First-principles data

- (110)-oriented ZnF₂ surface, reaction Zn* + 2 F* + PEt3(g) → Zn vacancy + ZnF2(PEt3)(g) at a top Zn atom (originally bonded to 5 F), 1.65 nm² surface cell: HSE06-D3(BJ)//r2SCAN+rVV10 (remark: not checked against measurements) overall reaction energy per atom removed 2.36 eV